When the scandium-nitrogen pair (Sc_Al–N_i) in wurtzite AlN (charge 0, spin 1/2, about Cs symmetry, nucleus: Al with 4 N at 1.81 to 1.87 Å, 1.81 Å from the atom with the most spin, mean of 2 alike) is calculated with hybrid DFT (HSE06) (remark: the isotropic part lacks core polarization), the smallest-magnitude principal value of the ²⁷Al hyperfine tensor is 34.1 MHz, the ²⁷Al principal hyperfine constant Aii (middle in magnitude) is 34.7 MHz and the principal ²⁷Al hyperfine coupling of largest magnitude is 53.0 MHz.